tetragonal SrBaH<sub>4</sub> in P4/mmm, no. 123 was studied in DFT-PBE, where its lowest optical phonon at the zone centre (negative if imaginary) equals 90.88 cm⁻¹.